DFT results

formula	space group	theory	Tc (aniso. Eliashberg) [K]	experiment
MoGaGe	I4mm	anisotropic Eliashberg theory in PBEsol	1.3	-
LaCuSi3	I4mm	anisotropic Eliashberg theory in PBEsol	2.5	-
Ti3NbCN3	R3m	anisotropic Eliashberg theory in PBEsol	8.2	-
BaAu	Pnma, orthorhombic	anisotropic Eliashberg theory in PBEsol	0.0	-
PdHgCd2	I4/mmm, tetragonal	anisotropic Eliashberg theory in PBEsol	0.0	-
ZrOsP	P-62m, hexagonal	anisotropic Eliashberg theory in PBEsol	17.4	superconducting temperature = 7.4 K (C22 (Fe2P type))
copper diselenide (CuSe2)	Pnnm, orthorhombic	anisotropic Eliashberg theory in PBEsol	0.9	CuSe2 (phase not stated): superconducting temperature = 2.43 K
Hf3NbPb2C2	P3m1, trigonal	anisotropic Eliashberg theory in PBEsol	2.2	-
Rh3InPbS2	R-3m	anisotropic Eliashberg theory in PBEsol	0.0	-
Hg6In5	P4/mmm	anisotropic Eliashberg theory in PBEsol	4.9	-
Li2Ca3Al7	R-3m, rhombohedral	anisotropic Eliashberg theory in PBEsol	0.0	-
SrCuAl2Si	I4mm, tetragonal	anisotropic Eliashberg theory in PBEsol	0.0	-